trigonal CuSrO$_{6}$I (space group P-31c) was studied in mBEEF, where its density of states N(E) averaged over approximately E$_{F}$ ± 0.4 eV equals 0.552 states/eV per atom.
trigonal PtCuF$_{6}$ (space group P-31c) was studied in DFT-PBEsol, where its density of states N(E) averaged over approximately E$_{F}$ ± 0.4 eV equals 0.401 states/eV per atom, its spin polarization ratio near the Fermi energy equals -79.42 % and its largest atomic spin magnetic moment equals 0.668 μ_B.